Simulation summary

the gas-phase silylation MoF6 + SiHCl3 → Mo(SiCl3)F5 + HF / PW6B95-D3(BJ)//ωB97X-D3(BJ) (remark: not checked against measurements) / enthalpy change from reactants to products at 298 K 77.6 kJ/mol